DD-PBE0 on HSE06 geometries predicts that the (Va_Si + C_Si) complex in c-silicon (charge +1, spin 1/2, about C3v symmetry, nucleus: Si with 4 Si at 2.35 to 2.36 Å, 6.16 Å from the atom with the most spin, mean of 3 alike) (remark: sensitive to the k-mesh; the isotropic part lacks core polarization) has an isotropic ²⁹Si hyperfine coupling a of -2.25 MHz and an axial ²⁹Si hyperfine coupling b (A∥ = a + 2b) of -1.40 MHz.
PBEsol on HSE06 geometries predicts that interstitial N in beta-Si3N4 (space group P63/m) (charge 0, spin 1/2, about Cs symmetry, nucleus: Si with 5 N at 1.74 to 1.83 Å, 1.83 Å from the atom with the most spin) (remark: the isotropic part lacks core polarization) has an isotropic ²⁹Si hyperfine coupling a of 9.48 MHz and an axial ²⁹Si hyperfine coupling b (A∥ = a + 2b) of 0.96 MHz.
r2SCAN on HSE06 geometries gives interstitial F next to interstitial F in 4H-SiC (space group P63mc) (4H polytype, charge -1, spin 1/2, about Cs symmetry, nucleus: Si with 4 C at 1.89 Å, 3.04 Å from the atom with the most spin) (remark: this charge is never the stable one; the isotropic part lacks core polarization) an isotropic ²⁹Si hyperfine coupling a of -14.8 MHz and an axial ²⁹Si hyperfine coupling b (A∥ = a + 2b) of -0.76 MHz.
HSE06 hybrid DFT gives B on Si's site next to Mg on Si's site in α-quartz SiO2 (space group P3221) (charge 0, spin 1/2, about C1 symmetry, nucleus: Si with 4 O at 1.60 to 1.61 Å, 3.59 Å from the atom with the most spin) (remark: the isotropic part lacks core polarization) an isotropic ²⁹Si hyperfine coupling a of 0.28 MHz and an axial ²⁹Si hyperfine coupling b (A∥ = a + 2b) of -0.30 MHz.